First-principles data

1. aqueous conversion of [MoOF2(OH)2]⁻ (distorted trigonal bipyramidal, doublet) to [MoOF2(OH)2(H2O)]⁻ (octahedral, doublet), stoichiometry completed with H₂O(l): ωB97M-V/SMD//B3LYP-D4 with no outer waters (remark: not checked against measurements) standard Gibbs energy change (ΔG°, 25 °C) 8.9 kJ mol⁻¹
2. aqueous conversion of [Co(C3H6NO3)(H2O)4]⁺ (octahedral, quartet, ligand bound by 1 amine N and 1 carboxyl O, protonated at alcohol O) to [Co(C3H6NO3)(H2O)3]⁺ (octahedral, quartet, ligand bound by 1 alcohol OH, 1 amine N and 1 carboxyl O, protonated at coordinated alcohol O), balanced by liquid water; ligand, in any protonation state: L-serinate: ωB97M-V/SMD//B3LYP-D4 with 12 explicit outer waters and a learned potential's vibrations (remark: not checked against measurements; unsure by about 10 kJ/mol) standard Gibbs energy change (ΔG°, 25 °C) 14.0 kJ mol⁻¹